DFT results

V_O with 2 added H near the m-HfO2(001)/a-SiO2 interface, m-HfO2 side of interface 1, defect-interface separation 0.2 Å / DFT-r2SCAN (remark: one site in one model; a metastable level in HSE06; a nearby site is lower; a lower state of another sort isn't counted; includes a wider rearrangement of the stack; the same calculation in HSE06 missed its lab check) / defect level (+2/+1) measured from the valence band edge of monoclinic HfO2 3.73 eV